Simulation summary

Ag7Au5 (space group Pmm2) | r2SCAN | reflectance (450 nm) 46 % | reflectance (550 nm) 91 % | reflectance (633 nm) 95 % | reflectance (650 nm) 95 %
C15 MgZn2 (space group Fd-3m) | r2SCAN | reflectance (450 nm) 82 % | reflectance (550 nm) 81 % | reflectance (633 nm) 77 % | reflectance (650 nm) 76 %
Sc5Ge2Bi2 (space group Cmce) | r2SCAN | reflectance (450 nm) 41 % | reflectance (550 nm) 44 % | reflectance (633 nm) 45 % | reflectance (650 nm) 45 %
CoNiPt6 (space group P4/mmm) | r2SCAN | reflectance (450 nm) 71 % | reflectance (550 nm) 71 % | reflectance (633 nm) 71 % | reflectance (650 nm) 71 %
Sc5Ru4Hg (space group P4/mmm) | r2SCAN | reflectance (450 nm) 40 % | reflectance (550 nm) 44 % | reflectance (633 nm) 41 % | reflectance (650 nm) 40 %
tetragonal La₂IrAuC (space group P4/mmm, #123) | r2SCAN | reflectance (450 nm) 46 % | reflectance (550 nm) 47 % | reflectance (633 nm) 51 % | reflectance (650 nm) 52 %
orthorhombic LiNb₄O₆ (space group Pmmm, #47) | r2SCAN | reflectance (450 nm) 37 % | reflectance (550 nm) 41 % | reflectance (633 nm) 42 % | reflectance (650 nm) 41 %
orthorhombic Ca₆AgZn₅ (space group Cmmm, #65) | r2SCAN | reflectance (450 nm) 51 % | reflectance (550 nm) 47 % | reflectance (633 nm) 49 % | reflectance (650 nm) 57 %
tetragonal Ca₂MgPd₃Ga₄ (space group P4̄m2, #115) | r2SCAN | reflectance (450 nm) 60 % | reflectance (550 nm) 75 % | reflectance (633 nm) 80 % | reflectance (650 nm) 80 %
tetragonal Nb₂Ge (space group I4/mmm, #139) | r2SCAN | reflectance (450 nm) 47 % | reflectance (550 nm) 55 % | reflectance (633 nm) 58 % | reflectance (650 nm) 58 %
triclinic CaSb₃ (space group P1̄, #2) | r²SCAN+rVV10 | reflectance (450 nm) 57 % | reflectance (550 nm) 54 % | reflectance (633 nm) 54 % | reflectance (650 nm) 54 %
cubic Eu₂Pt₂O₇ (space group Fd3̄m, #227) | r2SCAN | reflectance (450 nm) 28 % | reflectance (550 nm) 24 % | reflectance (633 nm) 22 % | reflectance (650 nm) 22 %